First-principles data

r²SCAN ΔSCF gives an As-on-Ga antisite defect (AsGa) in gallium(III) arsenide (GaAs) (charge 0, atom: As with 4 As at 2.57 to 2.61 Å, part of the defect) (remark: such values missed their lab check; one k-point can split like atoms by about 0.3 eV) an As 3d core-level shift relative to the perfect crystal of 0.75 eV, an initial-state As 3d binding-energy shift with respect to the pristine crystal of 0.89 eV and a final-state term of the As 3d CLS (referenced to the defect-free bulk) of -0.14 eV.